{"compound": "Nb at the coincidence interface between Ru(0001) and β-Si3N4(0001)", "system": "A = 1.58 nm² per solute, coincidence lattice of 25:3 surface meshes, azimuthal rotation 30°, Si3N4 strained by 2.6% and 2.6%", "method": "RPBE", "remark": "the same calculation in r2SCAN missed its lab check; an idealized interface, with no sites tried inside the Si3N4; the fracture surfaces are metastable", "Rice-Wang change in the work of separation per solute atom (negative if embrittling) (solute on the Ru fracture surface) [eV]": 0.64}
{"compound": "Sb at the coincidence interface of Cu(111) with N-terminated TiN(111)", "system": "one solute atom per 0.66 nm², matched at 4:3 surface cells, rotated by 30°, TiN strained by -2.4% and -2.4%", "method": "PBEsol", "remark": "not checked against measurements; an idealized interface, with no sites tried inside the TiN", "segregation energy from a substitutional site in bulk Cu (negative if bound) (most stable site) [eV]": 0.09}
{"compound": "bare, unpassivated (101) surface of the anatase polymorph of TiO2", "system": "C atom (bonded to 2 H, C and Ga; one of 3 alike) of intact adsorbed GaEt3, coverage = 0.86/nm2", "method": "PBEsol ΔSCF on r2SCAN+rVV10 geometries", "remark": "its lab check passed, but had no case like this", "core-level C 1s binding energy (from the vacuum level of the adsorbate-free surface, calibrated to one measured line) [eV]": 288.55}
{"compound": "gallium mononitride", "system": "Li_Ga–Al_Ga center, total magnetic moment 3 μB for q = +1 and 2 μB for q = 0", "method": "DD-r2SCAN", "remark": "the same atoms are lower as another defect; the spin is unsure", "mass-weighted displacement ΔQ between the charge states (+1/0) [amu^½ Å]": 1.85, "largest displacement of an atom between the charge states (+1/0) [Å]": 0.16}
{"compound": "the reaction Cu(P(CH3)3)Cp(g) + 1/3 NH3(g) → Cu(s) + CpH(g) + P(CH3)3(g) + 1/6 N2(g)", "method": "ωB97M(2) with measured sublimation enthalpies", "remark": "the same calculation in ωB97M-V missed its lab check", "reaction enthalpy at 298 K [eV]": 0.46}
{"compound": "rhenium", "space_group": "P63/mmc, no. 194", "system": "solute Fe atoms", "method": "PBEsol on r2SCAN geometries", "remark": "the same calculation in r2SCAN missed its lab check on differences between solutes", "equilibrium activation energy of diffusion by vacancies, from its most stable site [eV]": 5.20}
{"compound": "bare Ge(111), with adatoms and rest atoms (2×2)", "system": "etch step SF4(g) → F (on 1 Ge) + SF3 (on 1 Ge) (SF4 breaking its S-F bond), in-plane cell area of 1.66 nm²", "method": "rev-vdW-DF2//r2SCAN+rVV10", "remark": "not checked against measurements", "activation barrier (from the adsorbed state) [eV]": 0.06, "transition-state energy (relative to the separated reactants) [eV]": -0.39, "reverse barrier [eV]": 1.67, "overall barrier (largest rise from any state to a later one) [eV]": 0.06}
{"compound": "adsorbate-free hexagonal La2O3(0001)", "system": "band of the symmetric Mo-O stretch of O bonded to La and Mo (one mode per cell) at the reacting site after the step MoO2Cl2 → MoO2Cl* + Cl*, simulation cell of 1.2 nm²", "method": "r2SCAN+rVV10", "remark": "such values missed their lab check in r2SCAN+rVV10; the product may have lower forms", "harmonic wavenumber [cm-1]": 877}
{"compound": "β-gallium sesquioxide", "system": "V_Ga–Be_Ga center, charge -1, spin 1/2, on the Ga site with 4 O at a mean 1.84 Å and the Ga site with 6 O at a mean 2.00 Å, about C1 symmetry, nucleus: Ga with 6 O at 1.89 to 2.20 Å, 2.2 Å from the atom with the most spin", "method": "r2SCAN on HSE06 geometries", "remark": "this charge is never the stable one; the ground state is unsure", "quadrupole coupling eQVzz/h of ⁶⁹Ga [MHz]": 14.1, "net spin on the atom (in its Voronoi cell) [electrons]": 0.000}
{"compound": "layered hexagonal GaN co-doped with 8.33 cat% Mg and 8.33 cat% Zr, held flat", "system": "lattice-matched in plane to wurtzite (0001), biaxially strained by 0%, one SQS supercell (Ga40Mg4Zr4N48)", "method": "r2SCAN", "remark": "not checked against measurements", "energy relative to the wurtzite film [meV per formula unit]": 430.4}
{"compound": "amorphous Ga-Zn oxide (Ga:Zn = 1:2)", "system": "O atom (of a hydroxyl; neighbours Zn at 1.97 Å (which has 4 O), Zn at 2.07 Å (4 O), Zn at 2.08 Å (4 O); H at 0.973 Å; 0.97 Å from the defect) at interstitial H (charge +1; as a hydroxyl; nearest metals Zn at 2.5 Å, Zn at 2.5 Å, Zn at 2.5 Å, Zn at 2.8 Å and Zn at 2.8 Å), 1 eV broadening, energy scale calibrated to ZnO's measured peak", "method": "r2SCAN with half a core hole", "remark": "such values missed their lab check; a learned potential made the glass", "onset of the O K-edge absorption (where the cross-section reaches 0.25 Mb) [eV]": 534.41, "centroid of the O K-edge absorption (over 528 to 548 eV) [eV]": 540.07, "peak energy of the O K-edge absorption (1st of 3 peaks) [eV]": 537.2, "peak energy of the O K-edge absorption (2nd of 3 peaks) [eV]": 538.8, "peak energy of the O K-edge absorption (3rd of 3 peaks) [eV]": 543.9}
{"compound": "zinc monoxide", "system": "Mn_Zn, charge q = 0, 2S = 5, n_def = 1×10²⁰ cm⁻³, direction-averaged", "method": "PBEsol (partly with r2SCAN force constants) + T-matrix and Boltzmann transport", "remark": "the same calculation in r2SCAN missed its lab check; leaves out scattering by the defect's spin or reorientation", "lattice thermal conductivity at 300 K (with only the defect's mass change) [W/(m K)]": 46.0, "lattice thermal conductivity at 300 K (with only the defect's force-constant change) [W/(m K)]": 41.0}
{"compound": "dissociation of adsorbed Rh(acac)(CO)2 into adsorbed Rh(acac)(CO) and CO on Rh(211) holding 4.5 Si adatoms per nm²", "system": "1.78 nm² cell, acac: acetylacetonate", "method": "r2SCAN+rVV10//rev-vdW-DF2", "remark": "the same calculation in rev-vdW-DF2 missed its lab check on clean surfaces' barriers; the slab's lower magnetic state isn't used", "activation barrier from the adsorbed reactant [eV]": 0.80, "energy of the transition state relative to the gas-phase reactant [eV]": -3.53}
{"compound": "interstitial C defect in the near-interface region of an Al2O3/4H-SiC(0001) stack", "system": "0.6 Å into the amorphous Al2O3 from interface 2, the C face, (000-1), of 4H-SiC against Al2O3, bonded to 1 C + 1 O at charge +2, bonded to 1 Al + 1 C + 1 O at charge -4", "method": "HSE06", "remark": "one site in one model; includes a wider rearrangement of the stack; not converged with the cell's size; this method missed its lab check", "transition level above valence band of 4H-SiC (0/-4) [eV]": 1.96, "transition level below conduction band of 4H-SiC (0/-4) [eV]": 1.17, "transition level above valence band of amorphous Al2O3 (0/-4) [eV]": 4.35, "transition level below conduction band of amorphous Al2O3 (0/-4) [eV]": 1.09}
{"compound": "clean (111) surface of iridium", "system": "band of the symmetric C-H stretch of CH3 bonded to C (one mode per cell) at the reacting site before the step Et* + H* → C2H6 (earlier: C2H6 dissociates at a bond to H), simulation cell of 1.0 nm²", "method": "r2SCAN+rVV10", "remark": "not checked against measurements", "infrared intensity (per cell, field normal to the surface) [km/mol]": 0.2}
{"compound": "bare (0001) face of beta-Si3N4", "system": "Pt atom (bonded to 5 C, and to N of the surface) of intact adsorbed Pt(MeCp)Me3, coverage = 0.67/nm2", "method": "HSE06 ΔSCF on r2SCAN+rVV10 geometries", "remark": "not checked against measurements; the surface is metastable, as it has a lower form; partly dissociated, with a bond stretched by over 18%; at best metastable, as a reacted form is lower; less sure for a transition metal in a compound", "core-level Pt 4f7/2 binding-energy shift (relative to Pt bonded to 8 C in gaseous Pt(MeCp)Me3) [eV]": 0.68}
{"compound": "a-InGaZnO4 with 6.9 surface OH sites per nm²", "system": "band of the W-O stretch of O bonded to Ga and W (mixed with the Ga-O stretch of O bonded to Ga and W; one mode per cell) at the reacting site after the step O-WF5* + H2O → O-WF4(OH)* + HF (earlier: WF6 binds at O-H and loses F as HF), simulation cell of 1.2 nm²", "method": "r2SCAN+rVV10", "remark": "such values missed their lab check in r2SCAN+rVV10; one small patch, and a learned potential made the glass; the product may have lower forms", "harmonic wavenumber [cm-1]": 859, "harmonic wavenumber with D in place of H [cm-1]": 864}
{"compound": "monoclinic zirconium(IV) oxide", "space_group": "P21/c, no. 14", "system": "H_i–Nb_Zr center, charge +1, spin 1/2, about C1 symmetry, nucleus: Zr with 7 O at 2.05 to 2.28 Å, 3.43 Å from the atom with the most spin", "method": "r2SCAN on HSE06 geometries", "net spin on the atom (in its Voronoi cell) [electrons]": 0.006}
{"compound": "single Ag adatom on the Nb(100) surface", "method": "r2SCAN+rVV10", "distance to the nearest Nb atom (at its lowest site) [Å]": 2.92, "height above the clean surface's outermost atom (at its lowest site) [Å]": 1.96, "Bader charge (at its lowest site) [e]": -0.63, "magnitude of its Hirshfeld spin moment (at its lowest site) [μB]": 0.00}
{"compound": "GaSe/Al2Se3 heterobilayer with polar α-In2Se3-type Al2Se3", "system": "1×1-on-1×1 interface, polar layer strained to the common lattice, its dipole oriented away from the GaSe adjoining its hexacoordinate side", "method": "optB86b-vdW", "remark": "not checked against measurements", "valence band edge of GaSe relative to the vacuum below the polar layer [eV]": -4.122, "conduction band offset (GaSe's edge minus the polar layer's) [eV]": 0.920, "conduction band edge of GaSe relative to the vacuum below the polar layer [eV]": -2.275}
{"compound": "clean, adatom-reconstructed silicon(111)-2×2 surface", "system": "band of the bend of SiH bonded to two Cl and Si (the lower in wavenumber of 2 such; one mode per cell) at the reacting site after the step SiH2Cl2(g) → SiHCl2* + H* (at an adatom and the nearest rest atom (bare Si and bare Si)), simulation cell of 1.5 nm²", "method": "r2SCAN+rVV10", "remark": "not checked against measurements; the product may have lower forms", "infrared intensity (per cell, field normal to the surface) [km/mol]": 110}
{"compound": "amorphous oxide with a metal composition of In:Ga:Zn = 1:4:1", "system": "Ga atom (bonded to 4 O; 3.56 Å from the defect) at an O vacancy (charge +2; the missing O was bonded to 3 In and 1 Ga; nearest metals In at 2.4 Å, In at 2.5 Å, In at 2.5 Å, Ga at 2.5 Å and Ga at 3.2 Å)", "method": "LAK on r2SCAN geometries", "remark": "such values missed their lab check; a learned potential made the glass; includes a lasting rearrangement of the glass; the sign means little, as η is near 1", "quadrupole coupling C_Q of ⁷¹Ga [MHz]": -18.2}
{"compound": "clean Cu2O(111)", "system": "C atom (in C4H10Ga; bonded to 2 H, C and Ga; one of 2 alike) of reacted GaEt3 (split into C4H10Ga (on O) and C2H5CuO (with CuO from the slab, with no bond to the surface)), coverage = 0.81/nm2", "method": "HSE06 ΔSCF on r2SCAN+rVV10 geometries", "remark": "its lab check passed, but had no case like this; another termination may be more stable; the surface is metastable, as it has a lower form; includes a rearrangement of the slab; other products may be lower", "core-level C 1s binding energy (from the vacuum level of the adsorbate-free surface, calibrated to one measured line) [eV]": 288.84}
{"compound": "CH2 adsorbed on the (0001) surface of ruthenium precovered with 1.3 dmbd per nm²", "system": "1.59 nm² cell, dmbd: 2,3-dimethylbutadiene", "method": "rev-vdW-DF2", "net Bader charge on the adsorbate [e]": -0.48, "work function change on adsorption [eV]": -0.05, "highest harmonic wavenumber of the adsorbate [cm-1]": 2945}
{"compound": "gaseous Pt(cod)", "system": "name: (1,5-cyclooctadiene)platinum", "method": "G0W0@ωB97X-D3(BJ)//ωB97X-D3(BJ)", "remark": "not checked against measurements", "binding energy of occupied level 19 (counted from the highest, with levels of like energy grouped) [eV]": 17.8, "binding energy of occupied level 20 (counted from the highest, with levels of like energy grouped) [eV]": 19.7, "binding energy of occupied level 21 (counted from the highest, with levels of like energy grouped) [eV]": 21.5, "binding energy of occupied level 22 (counted from the highest, with levels of like energy grouped) [eV]": 22.0, "binding energy of occupied level 23 (counted from the highest, with levels of like energy grouped) [eV]": 24.4, "binding energy of occupied level 24 (counted from the highest, with levels of like energy grouped) [eV]": 25.7}
{"compound": "monoclinic HfO2", "space_group": "P21/c", "system": "Nb on Hf's site next to interstitial F, charge -2, spin 1, about C1 symmetry, nucleus: Hf with 7 O at 2.01 to 2.27 Å, 3.37 Å from the atom with the most spin", "method": "HSE06", "remark": "hardly checked against measurements for such a metal; the isotropic part lacks core polarization", "isotropic ¹⁷⁷Hf hyperfine coupling a [MHz]": 6.78, "axial ¹⁷⁷Hf hyperfine coupling b (A∥ = a + 2b) [MHz]": -0.16}
{"compound": "amorphous In-Ga mixed oxide with a molar In-to-Ga ratio of 1:5", "system": "Ga atom (bonded to 5 O; to 4 O without the defect; 3.64 Å from the defect) at an O vacancy (charge +2; the missing O was bonded to 3 Ga; nearest metals Ga at 1.8 Å, Ga at 1.9 Å, Ga at 3.3 Å, Ga at 3.5 Å and Ga at 3.6 Å)", "method": "r2SCAN", "remark": "such values missed their lab check; a learned potential made the glass; includes a lasting rearrangement of the glass", "quadrupole coupling C_Q of ⁷¹Ga [MHz]": 11.9, "field-gradient asymmetry η": 0.54}
{"compound": "a Ge dangling bond (backed by three Ge) near the interface of GeO2 on Ge(110)", "system": "0.9 Å into the Ge from interface 1", "method": "r2SCAN", "remark": "one site in one model; shallow levels aren't counted", "stable charge across the gap of Ge [e]": -1}
{"compound": "amorphous Ga-Zn oxide (Ga:Zn = 1:5)", "system": "O atom (bonded to 4 Zn; 3.04 Å from the defect) at an O vacancy (charge +2; the missing O was bonded to 4 Zn; nearest metals Zn at 2.1 Å, Zn at 2.4 Å, Zn at 2.6 Å, Zn at 3.0 Å and Ga at 3.2 Å)", "method": "HSE06 on r2SCAN geometries", "remark": "such values missed their lab check; a learned potential made the glass; includes a lasting rearrangement of the glass; the sign means little, as η is near 1", "quadrupole coupling C_Q of ¹⁷O [MHz]": -2.89}
{"compound": "ligand substitution [Ce(H2O)8]³⁺ + SO3²⁻ → [Ce(SO3)(H2O)7]⁺ + H2O in water", "system": "ligand, in any protonation state: sulfite", "method": "ωB97M-V/SMD//B3LYP-D4 with 12 explicit outer waters", "remark": "this method missed its lab check; the method's mean absolute error on like measurements is 2.5 log units", "log10 of the binding constant at 25 °C": 5.8, "standard Gibbs energy of reaction at 25 °C [kJ/mol]": -33.2}
{"compound": "gaseous SbMe", "system": "name: methylantimony", "method": "G0W0@ωB97X-D3(BJ)//ωB97X-D3(BJ)", "remark": "not checked against measurements", "binding energy of occupied level 7 (counted from the highest, with levels of like energy grouped) [eV]": 22.5}
{"compound": "amorphous In-Ga-Zn oxide (In:Ga:Zn = 2:1:1)", "system": "O atom (bonded to 1 In, 1 Ga and 1 Zn at 1.92 to 2.14 Å), defect-free, quenched sample 8", "method": "LAK on r2SCAN geometries", "remark": "such values missed their lab check; a learned potential made the glass", "quadrupole coupling C_Q of ¹⁷O [MHz]": 5.21}